Calculated properties

Q: What does r2SCAN+rVV10 give for GeLa2Ni4Si3 (P-4m2)?
A: The density of states within about 0.4 eV of the Fermi energy is 0.597 states/eV per atom.

Task: estimate the r2SCAN-L result for Ge substituting for Al (site 1 of 2) in Al (P4132) (1 in 40) (remark: doubtful).
Answer: density of states within about 0.4 eV of the Fermi energy 0.389 states/eV per atom

Task: estimate the vdW-DF result for Mn_Mg (next to 4 Mg and 12 Zn) in IrMg3Zn8 (P3m1) (1 in 9).
Answer: density of states within about 0.4 eV of the Fermi energy 0.258 states/eV per atom, near-EF spin polarization -20.52 %, net spin magnetic moment per cell 2.26 μB and highest spin moment of any atom 3.317 μB

Task: estimate the HISS result for Mg substituting for Au in A15 V3Au (Pm-3n) (1 in 8).
Answer: density of states within about 0.4 eV of the Fermi energy 0.481 states/eV per atom

Task: estimate the r2SCAN+SOC result for Ba2Ir3O9 (I23).
Answer: density of states within about 0.4 eV of the Fermi energy 0.473 states/eV per atom

Q: What does HSE06 hybrid DFT give for the platinum digermanide (110) surface (Pnnm) (16.9 Å film)?
A: The density of states within about 0.4 eV of the Fermi energy is 0.272 states/eV per atom.

Task: estimate the MS-B86bl result for GeInPd4Pt (P4/mmm).
Answer: density of states within about 0.4 eV of the Fermi energy 0.554 states/eV per atom

Q: What does r2SCAN+SOC give for neutral V_N (2-fold site) in Al2In4N3P3 (Cm) (36-atom cell)?
A: The density of states within about 0.4 eV of the Fermi energy is 0.128 states/eV per atom.

Task: estimate the HSE06 hybrid DFT result for Ca2Pt7CuP3 (I-4m2).
Answer: density of states within about 0.4 eV of the Fermi energy 0.303 states/eV per atom

Q: What does GGA-PBEsol give for Mo3NbV (C2/c)?
A: The density of states within about 0.4 eV of the Fermi energy is 0.609 states/eV per atom.

Task: estimate the GGA-PBEsol result for W_Fe (site 5 of 7) in Co2Fe11NiPt2 (Pmm2) (1 in 22) (remark: doubtful: it relaxed to a cell whose proportions differ from the given one's by over 8%).
Answer: density of states within about 0.4 eV of the Fermi energy 0.935 states/eV per atom, near-EF spin polarization -37.54 %, net spin magnetic moment per cell 61.69 μB and highest spin moment of any atom 2.736 μB

Q: What does HSE06+D3(BJ) give for MoReS3Te (Pm)?
A: The density of states within about 0.4 eV of the Fermi energy is 0.361 states/eV per atom.

Task: estimate the optB88-vdW result for neutral V_Pd in La3Pd (Cmcm) (24-atom cell).
Answer: density of states within about 0.4 eV of the Fermi energy 1.323 states/eV per atom

Q: What does HSE06 hybrid DFT give for S substituting for N (site 1 of 2) in Y5TiN6 (C2/m) (1 in 18)?
A: The density of states within about 0.4 eV of the Fermi energy is 0.164 states/eV per atom.

Task: estimate the GGA-PBEsol result for neutral B_i in Al9BaFe2 (P6/mmm) (24-atom cell).
Answer: density of states within about 0.4 eV of the Fermi energy 0.353 states/eV per atom

Q: What does v2-sregTM give for silver(II) sulphate (P-1)?
A: The density of states within about 0.4 eV of the Fermi energy is 0.321 states/eV per atom.